Computed values

Task: estimate the r²SCAN+rVV10 result for a film of MgPSe3(0001) on RbCaF3(110).
Answer: work of separation 0.241 J/m², shortest distance across 2.99 Å and interface dipole 0.000887 eV

Task: estimate the r²SCAN+rVV10 result for a film of Ti2AlC(0001) on HfSe3(001) (remark: this method failed a lab check: work of separation).
Answer: work of separation 3.66 J/m²

Task: estimate the r²SCAN+rVV10 result for a film of XeF4(10-2) on CuInSe2(110).
Answer: work of separation 1.31 J/m², shortest distance across 1.91 Å and interface dipole 3.13 eV

Task: estimate the r²SCAN+rVV10 result for F-43m GaSb(110) on R-3m BaGeF6(01-12).
Answer: work of separation 0.224 J/m², shortest distance across 2.19 Å and interface dipole 0.142 eV

Task: estimate the r²SCAN+rVV10 result for a film of BaAgP(10-10) on TiO2(100) (P42/mnm).
Answer: work of separation 0.565 J/m², shortest distance across 2.14 Å and interface dipole -1.57 eV

Q: What does r²SCAN+rVV10 give for a film of ZnO2H2(001) on rhombohedral Al2O3(01-12)?
A: The work of separation is 2.10 J/m², the shortest distance across is 1.86 Å and the interface dipole is -0.165 eV.

Task: estimate the r²SCAN+rVV10 result for a film of Ni(001) on ZrSiO4(101) (remark: this method failed a lab check: a work of adhesion's change between two substrates).
Answer: work of separation 1.53 J/m², work of adhesion (at most twice the metal's surface energy) 1.53 J/m² and contact angle 118 degrees

Q: What does r²SCAN+rVV10 give for a film of ZrSiS(001) on GeS(001) (remark: this method failed a lab check: work of separation)?
A: The work of separation is 0.481 J/m².

Task: estimate the r²SCAN+rVV10 result for a film of Mo(110) on rhombohedral InSe(0001) (remark: this method failed a lab check: work of separation).
Answer: work of separation 1.58 J/m²

Q: What does r²SCAN+rVV10 give for a film of MgIn2S4(100) on Si(100)?
A: The work of separation is 1.55 J/m², the shortest distance across is 2.13 Å and the interface dipole is 0.750 eV.

Task: estimate the r²SCAN+rVV10 result for a film of NbSe2(0001) on CoSi(111), coincidence cell 4.
Answer: work of separation 1.58 J/m², shortest distance across 2.29 Å and contact potential 0.828 eV

Task: estimate the r²SCAN+rVV10 result for a film of YPt2(111) on Si2N2O(110) (remark: this method failed a lab check: work of separation).
Answer: work of separation 3.07 J/m²

Task: estimate the r²SCAN+rVV10 result for I41/amd Sn(110) on P-3m1 CaMg2As2(10-11) (remark: this method failed a lab check: work of separation).
Answer: work of separation 0.626 J/m²

Q: What does r²SCAN+rVV10 give for a film of Nb3Si2(100) on MgWO4(010) (remark: this method failed a lab check: work of separation)?
A: The work of separation is 1.61 J/m².

Task: estimate the r²SCAN+rVV10 result for a film of TaIr3(110) on Sb(0001).
Answer: work of separation 3.25 J/m², shortest distance across 2.68 Å and contact potential 0.409 eV

Q: What does r²SCAN+rVV10 give for a film of Nb4N5(100) on Ag(100)?
A: The work of separation is 1.40 J/m², the shortest distance across is 2.36 Å and the contact potential is -1.13 eV.